revPBE run on NaCaNbBiO6 (F-43m) (remark: doubtful: it includes the strain energy of another functional's geometry) finished: formation energy per atom = -1.87 eV atom⁻¹